First-principles data

formula & space group & functional & intensity reflection coefficient at 450 nm [%] & intensity reflection coefficient at 550 nm [%] & intensity reflection coefficient at 633 nm [%] & intensity reflection coefficient at 650 nm [%] \\
\hline
YHf₂Co₂ & I4/mmm, No. 139 & DFT (r2SCAN) & 51 & 56 & 49 & 49 \\